ScZr3O (Pm-3m, cubic) | DFT (LDA) (remark: without LO-TO splitting) | highest zone-center phonon frequency 486 cm⁻¹
Rb2KTlCl4 (P2/m, monoclinic) | DFT-PBEsol (remark: without LO-TO splitting) | highest zone-center phonon frequency 151 cm⁻¹